Calculated properties

Co1 Cs1 O2 (space group No. 129)
functional: DFT (r2SCAN)
remark: not the ground state; doubtful: two programs disagree under PBEsol; without LO-TO splitting
top zone-centre optical mode: 765 1/cm

Mg3 Sc4 Ta1 (space group No. 123)
functional: PET-OMat-S (machine-learned potential)
remark: without LO-TO splitting
top zone-centre optical mode: 247 1/cm

As1 Bi1 Cd2 Sb2 Sn2 (space group No. 5)
functional: PET-MAD-S 1.6 (machine-learned potential)
remark: without LO-TO splitting
top zone-centre optical mode: 204 1/cm

Ni1 Pt7 (space group No. 225)
functional: DFT (r2SCAN)
remark: without LO-TO splitting
top zone-centre optical mode: 208 1/cm